V3Ru2Rh in P4/mmm, #123; r2SCAN with spin–orbit coupling; magnetic anisotropy constant K -0.20 MJ/m³; magnetic anisotropy ΔE -0.035 meV per magnetic atom
MoFeRhPt in I-4m2; r2SCAN; zz component of the Rh electric-field-gradient tensor in its principal axis system -0.09 ×10²¹ V/m²; EFG asymmetry parameter η at the Rh site 0.00; zz component of the Pt electric-field-gradient tensor in its principal axis system -0.41 ×10²¹ V/m²; EFG asymmetry parameter η at the Pt site 0.00
K2ZnCr4O14·2H2O in P-1, #2, p-type conduction; HSE06 with spin–orbit coupling (remark: The holes are so heavy that they may hop rather than move in bands, which the calculation assumes); thermoelectric power at 300 K and a carrier density of 1e+18 cm⁻³ 721 μV K⁻¹; thermoelectric power at 300 K and a carrier density of 1e+19 cm⁻³ 523 μV K⁻¹; thermoelectric power at 300 K and a carrier density of 1e+20 cm⁻³ 326 μV K⁻¹; thermoelectric power at 300 K and a carrier density of 1e+21 cm⁻³ 139 μV K⁻¹
PbTi3O7 in P21/m, interstitial H; DD-RSH-CAM; (+1/0) thermodynamic transition level below the conduction band edge 0.59 eV; (0/-1) thermodynamic transition level below the conduction band edge 0.48 eV
K2NpI2Cl4 in C2/m, #12; r2SCAN+rVV10; average electron effective mass 25.00 m_0
Ni8Pt2Ge in C2/m, #12; r2SCAN; zz component of the Pt electric-field-gradient tensor in its principal axis system 4.11 ×10²¹ V/m²; EFG asymmetry parameter η at the Pt site 0.89
NiAs-type barium monoxide in P63/mmc, #194, carbon-on-oxygen substitution (CO), in the growth that favours it most; r2SCAN with HSE06 band edges; energy of formation for net charge +3 with the electron chemical potential at the VBM -2.76 eV
divanadium hydride contact to boron arsenide (001); r2SCAN; interface energy 1.00 J/m²
junction between AlxGa1−xAs (x = 0.8125) and GaP1−xSbx (x = 0.3125) on a (001) GaAs substrate; HSE06 with spin–orbit coupling (remark: the electron barrier from the first layer into the second and hole barrier from the first layer into the second missed their lab checks); ΔEc (GaP0.6875Sb0.3125 relative to Al0.8125Ga0.1875As) 0.174 eV
alpha-iron tetraphosphide; GW (G0W0@r2SCAN); calculated Eg (direct) 1.37 eV; vs lab value: band gap 0.32 eV (monoclinic, 300 K, thermal gap, twice the resistivity activation energy, resistivity vs temperature)
a-TeO2, interstitial carbon (C_i), mean over sites; HSE06 (remark: this method failed its lab check; a learned potential made the glass); (+3/+2) thermodynamic transition level above the valence band edge 1.36 eV; (+3/+2) thermodynamic transition level below the conduction band edge 2.56 eV; (+4/+2) thermodynamic transition level above the valence band edge 1.84 eV; (+4/+2) thermodynamic transition level below the conduction band edge 2.08 eV
FeNi2ZnN in P4/mmm, #123; r2SCAN with spin–orbit coupling; magnetic anisotropy constant K 0.97 MJ/m³; magnetic anisotropy ΔE 0.32 meV per magnetic atom
P63/mmc C(0001) on Fm-3m PbS(100); r2SCAN+rVV10 with HSE06 band edges (remark: this method failed a lab check: a barrier's change between two metals on one substrate); barrier height ΦBn 0.29 eV; barrier height ΦBp 0.01 eV
cubic trizirconium tetranitride, at 300 K; r2SCAN; lattice thermal conductivity 7.8 W/m-K; κph with boundary scattering for 100 nm grains 6.1 W/m-K; lattice contribution to the thermal diffusivity 2.8 mm²/s
CoSn in P6/mmm; r2SCAN; cobalt 3d density of states at the Fermi energy per eV per cobalt atom 0.70; tin 5s density of states at the Fermi energy per eV per tin atom 0.033; tin 5p density of states at the Fermi energy per eV per tin atom 0.24
Ta3VMn2 in P4/mmm, #123; r2SCAN with spin–orbit coupling; magnetic anisotropy constant K 0.13 MJ/m³; magnetic anisotropy ΔE 0.072 meV per magnetic atom